Computed values

HfTi₂C₃ (Immm) / WC (remark: doubtful: it includes the strain energy of another functional's geometry) / E_mix (ref. TiC and HfC, both Fm3̄m): 52.49 meV atom⁻¹